{"compound": "Zr5CuSb3", "space_group": "P63/mcm", "method": "r²SCAN+rVV10", "volumetric mass density [g/cc]": 7.94, "E_hull (compound itself excluded from the hull) [meV atom⁻¹]": -64, "atomisation energy per atom [eV/atom]": 5.52, "electronic DOS g(EF) [per eV per atom]": 0.45}
{"compound": "Cl₃NbTl", "space_group": "P6̄, hexagonal", "method": "r²SCAN+U", "heat of formation [eV/atom]": -1.22}